DFT results

MACE-MPA-0 (machine-learned potential) gives an AlPtCa(100) slab in P4/nmm, no. 129 (10.5 Å film) a surface energy per unit area of 0.95 J/m^2.
r2SCAN predicts that a WV₃(110) slab in Fm-3m, no. 225 (6.4 Å film) has a surface energy per unit area of 2.93 J/m^2.
SevenNet-0 (machine-learned potential) gives the (001) surface of Y2Ta2C3 in C2/m (10.9 Å film) a surface energy per unit area of 1.26 J/m^2.
TM gives the (010) surface of Cd5SSeTe3 in Cm (8.9 Å film) (remark: doubtful: it includes the strain energy of another functional's geometry) a surface energy per unit area of 0.30 J/m^2.
SCAN+rVV10 gives a TaHfSi(100) slab in P4/nmm, no. 129 (7.6 Å film) a surface energy per unit area of 2.83 J/m^2.
optB88-vdW predicts that the (001) surface of RhGa4 in P-421c (9.7 Å film) (remark: doubtful: it includes the strain energy of another functional's geometry) has a surface energy per unit area of 0.97 J/m^2.
EAM (force field) gives a Pt₅Ta(100) slab in Cmmm, no. 65 (9.8 Å film) a surface energy per unit area of 2.03 J/m^2.
MS1 predicts that the (101) surface of Rh3Si in I4/mcm (8.6 Å film) (remark: doubtful: it includes the strain energy of another functional's geometry) has a surface energy per unit area of 2.22 J/m^2.
MS-PBEl predicts that a BiHgBaRb(110) slab in F-43m, no. 216 (8.9 Å film) (remark: doubtful: it includes the strain energy of another functional's geometry) has a surface energy per unit area of 0.25 J/m^2.
HSE12s gives an IrCuS₂(11-20) slab in R-3m, no. 166 (10.7 Å film) (remark: doubtful: it includes the strain energy of another functional's geometry) a surface energy per unit area of 1.13 J/m^2.
PET-MAD-S 1.6 (machine-learned potential) predicts that the (110) surface of ScZrRuIn in P4mm (11.4 Å film) has a surface energy per unit area of 1.45 J/m^2.
r2SCAN+rVV10 predicts that an ε-nickel nitride(11-20) slab (6.8 Å film) (remark: doubtful: it includes the strain energy of another functional's geometry) has a surface energy per unit area of 2.33 J/m^2.
HSE06 gives a Ni₃Co₄Ir(11-20) slab in P3m1, no. 156 (3.8 Å film) (remark: doubtful: it includes the strain energy of another functional's geometry) a surface energy per unit area of 2.06 J/m^2.
PET-OMat-S (machine-learned potential) predicts that the (11-20) surface of BaCaS2 in P63/mmc (10.4 Å film) has a surface energy per unit area of 0.61 J/m^2.
PBEsol gives the (100) surface of Y2Co2Zn in Immm (6.1 Å film) a surface energy per unit area of 1.60 J/m^2.
r2SCAN predicts that a (10-10) slab of lithium indium diselenide (LiInSe₂) in R-3m, no. 166 (11.2 Å film) has a surface energy per unit area of 0.85 J/m^2.